SrCa2O3 (strontium calcium oxide) [P-3m1], (21-32)-oriented surface, top layer SrCa2O3, then SrCa2O3, from the bulk band edges
functional: HSE06
EA: -0.19 eV

GeAs4S8 [F-43m], (100) surface, ending in As2S4 over Ge, from the bulk band edges
functional: r2SCAN
EA: 4.49 eV

La2SnO5 [Pnma], (001) surface, ending in O over O and Sn, from the bulk band edges
functional: r2SCAN
EA: 2.42 eV

Mg2Co3O8 (magnesium cobalt oxide) [P-1], (001)-oriented surface, top layer Mg, then 4 O, from the bulk band edges
functional: r2SCAN+U
EA: 5.40 eV

Nd2Te3 [Pnma], (101) surface, ending in Te over Te and NdTe, from the bulk band edges
functional: HSE06
remark: 4f levels left out
EA: 5.09 eV

calcium magnesium metasilicate diopside (010) surface, top layer a half layer of O, then Ca, from the bulk band edges
functional: HSE06
EA: 1.45 eV

CuDy3GeS7 (10-10) surface [P6_3], top layer a half layer of Cu, then 2 S, from the bulk band edges
functional: r2SCAN
remark: 4f levels left out
EA: 3.52 eV

Na3YBr6 [P21/c], (10-1) surface, ending in Br over Br, Br and Na, from the bulk band edges
functional: HSE06
EA: 2.50 eV

Cs3B12H12Cl (01-12) surface [R-3m], top layer a half layer of Cs2H4, then H, from the bulk band edges
functional: r2SCAN
EA: 0.19 eV

YScN2 (yttrium scandium nitride) [R-3m], (21-34)-oriented surface, top layer YScN2, then YScN2, from the bulk band edges
functional: r2SCAN
EA: 2.97 eV

Mg2CdO3 (magnesium cadmium oxide) [P-3m1], (10-11)-oriented surface, top layer a half layer of O, then Cd, from the bulk band edges
functional: r2SCAN
EA: 2.81 eV

InIrSe3 (indium iridium selenide) [R-3], (0001)-oriented surface, top layer 3 Se, then Ir, from the bulk band edges
functional: r2SCAN+rVV10
EA: 5.65 eV

β-tantalum oxynitride (001) surface, top layer N, then O, from the bulk band edges
functional: HSE06
EA: 4.74 eV

GaSrGeH (01-11) surface [P3m1], top layer Ga, then Sr, from the bulk band edges
functional: HSE06
EA: 3.00 eV

PbSb2O6-type calcium metaantimonate (10-11) surface, top layer O, then O and Sb, from the bulk band edges
functional: r2SCAN
EA: 4.37 eV

Ag3InGa2Se6 (silver indium gallium selenide) [I-4], (103)-oriented surface, top layer 3 Ag, then Se, from the bulk band edges
functional: HSE06
EA: 4.55 eV

Ba3Ga10GeO20 [C2/m], (110) surface, ending in O over BaGa2O2, from the bulk band edges
functional: HSE06
EA: 2.27 eV

NbGdNaKO5 (001) surface [P4/nmm], top layer a half layer of K, then O, from the bulk band edges
functional: r2SCAN
EA: 0.23 eV

Be2(BO3)F [R-3c], (10-110) surface, ending in half a plane of F over O, from the bulk band edges
functional: r2SCAN
EA: 2.40 eV

copper(II) tetrafluoroborate (010) surface [C2/m], top layer 2 F, then CuB2F4, from the bulk band edges
functional: r2SCAN+rVV10
EA: 7.12 eV

Cu4Mo5O17 (copper molybdenum oxide) [P-1], (1-10)-oriented surface, top layer O, then Cu, O and 2 O, from the bulk band edges
functional: r2SCAN
EA: 5.17 eV

strontium gallate (010) surface [Ama2], top layer Sr2O2, then Ga2O2, from the bulk band edges
functional: r2SCAN
EA: 2.24 eV

Co2IrO6 [P42/mnm], (101) surface, ending in O over Co, O and O, from the bulk band edges
functional: r2SCAN+U
EA: 5.66 eV

stillwellite-type strontium borophosphate (21-30) surface, top layer O (out of BO2), then O (out of BO3), SrPO2 (out of Sr2BP2O2), O, SrP (out of SrPO), BO (out of BO2), O, 2 O (out of 3 O), O, BO3, SrBPO2 (out of Sr2BP2O2), O, SrP (out of SrPO) and BO2, from the bulk band edges
functional: r2SCAN
EA: 1.12 eV

sinoite (disilicon dinitride oxide), (100)-oriented surface, top layer a half layer of O, then Si, from the bulk band edges
functional: r2SCAN
EA: 4.96 eV

βII-lithium iron silicate (120) surface, top layer Li, then FeO, a half layer of O and LiO, from the bulk band edges
functional: HSE06
EA: 0.89 eV

Ba2NO6H3 (20-21) surface [P-62m], top layer a half layer of OH, then O, from the bulk band edges
functional: r2SCAN
EA: 2.51 eV

TiSn3O8 (titanium tin oxide) [Immm], (011)-oriented surface, top layer 2 O, then 2 Sn, from the bulk band edges
functional: HSE06
EA: 5.47 eV

LaIr3Si7 (lanthanum iridium silicide) [R-3c], (10-11)-oriented surface, top layer Si, then IrSi, from the bulk band edges
functional: HSE06
EA: 3.82 eV

Cd4Te3Se [P-43m], (100) surface, ending in half a plane of Cd over 2 Te, from the bulk band edges
functional: r2SCAN+rVV10
EA: 4.33 eV

lanthanum zirconate (010) surface [Cmc2_1], top layer LaO, then O, from the bulk band edges
functional: r2SCAN
EA: 2.24 eV

K9Fe2S7 (potassium iron sulfide) [P2_13], (100)-oriented surface, top layer K, then KS, from the bulk band edges
functional: r2SCAN+rVV10
EA: 1.58 eV